First-principles data

formula	symmetry	system	method	remark	result
ordered In1.5Ga0.5O3	R3, rhombohedral	-	DFT-LDA	doubtful: it includes the strain energy of another functional's geometry	enthalpy of formation -1.99 eV/atom
LiCaRuGa3	R3m, rhombohedral	+1.5% biaxial strain in the (0001) plane, other dimensions held	DFT (r2SCAN)	-	average nearest-neighbor distance 2.713 Å; minimum first-shell distance around Ca 3.058 Å; longest Ca–X distance (X = first-shell neighbor) 3.306 Å
Ga4Al2NSb5	P3m1, trigonal	-	DFT (PBEsol)	-	enthalpy of formation 0.06 eV/atom
Sr4Au2AsP	P2/m, monoclinic	-	HISS	-	computed bandgap 0.87 eV
MgYScHfO6	R3, rhombohedral	-	DFT (r2SCAN)	doubtful	average electron effective mass 1.41 m_0
Pb4Hg2Se2TeS3	C2, monoclinic	on the lattice of Cd4Hg2Se2TeS3	SCAN+rVV10	-	electronic density of states near the Fermi level (within about 0.4 eV) 0.242 states/eV per atom
AuPt2	C2/m, monoclinic	-	hybrid DFT (HSE06)	-	cell volume per atom 16.0 Å³/atom
CuGaBr4	I-4, tetragonal	-	DFT (PBEsol)	-	enthalpy of formation -0.79 eV/atom